Simulation summary

Compound; Symmetry; Functional; Remark; Formation energy per atom [eV/atom]; expt.
NaLaVO4; P4/nmm, no. 129; vdW-DF-cx; "not the ground state; doubtful: it includes the strain energy of another functional's geometry"; -2.83; -
Pt4Au; I4/m, no. 87; r2SCAN+D3(BJ); -; 0.05; -
Sr2LaAl9; R-3m, no. 166; PBEsol; -; -0.29; -
MoRh6Ga; P4/mmm, no. 123; N12; -; -0.35; -
BaAgBiS3; P21/m, no. 11; r2SCAN; -; -1.06; -
SrTaIr2Al; I-4m2, no. 119; r2SCAN; -; -0.67; -
Rh2As2SeS; P21; r2SCAN; -; -0.70; -
Hg2Zn2SeTe3; P-4m2; r2SCAN; -; -0.41; -
PtAuIn; Imma; OFR2; -; -0.33; -
ordered Mg0.25Hg0.25Zn0.5Se; P3m1, no. 156; HSE06; doubtful: it includes the strain energy of another functional's geometry; -0.84; -
Ta2NbRu3Ni3Cu3; P-1; PBEsol; -; -0.21; -
CuAu-ordered In0.5Ga0.5P; -; PBEsol; -; -0.28; -
Mg4AuAg2; R-3m; r2SCAN+SOC; -; -0.27; -
In2GaBSb2P2; Pmm2, no. 25; r2SCAN; -; 0.00; -
Li4RaSb2; R-3m; SCAN+rVV10; -; -0.83; -
KNa2LaI6; R3, no. 146; r2SCAN; -; -1.77; -
Rb3BiF6; R3, no. 146; r2SCAN+D3(BJ); doubtful: it includes the strain energy of another functional's geometry; -2.84; -
TaAu4; C2/m, no. 12; BEEF-vdW; -; 0.08; -
SiAsH; R3m, no. 160; PBEsol+D3(BJ); doubtful: it includes the strain energy of another functional's geometry; 0.06; -
Zr2PtPdGa2; P-6m2, no. 187; r2SCAN; -; -0.88; -
NiZnGaAl; F-43m, no. 216; SevenNet-l3i5 (machine-learned potential); -; -0.16; -
Ti3Si; Pm-3m, no. 221; PBEsol; -; -0.48; -
MgLuNO; Pmma, no. 51; LDA; doubtful: it includes the strain energy of another functional's geometry; -2.39; -
BaS3; Aea2; r2SCAN+D3(BJ); doubtful: it includes the strain energy of another functional's geometry; -1.36; -
Y2PdAl6; P-3m1; r2SCAN; -; -0.59; -
chlorine azide; Cmc21, no. 36; rVV10; -; 0.67; -
Ti4N2AsSb; P-6m2, no. 187; r2SCAN; -; -1.29; -
ordered NaZnP0.5As0.5; P-6m2, no. 187; WC; -; -0.40; -
Ba2Mg; I4/mmm; r2SCAN; -; -0.04; -
Ni3Sb; I4/mmm; r2SCAN+rVV10; -; -0.10; Ni3Sb (δ, Pmmn): formation enthalpy = -75.3 kJ/mol, or -0.195 eV/atom
NiPtF6; R-3; HSE06; -; -1.86; -
ordered AuPSe1.5S0.5; P1, no. 1; HSE06+D3(BJ); -; -0.01; -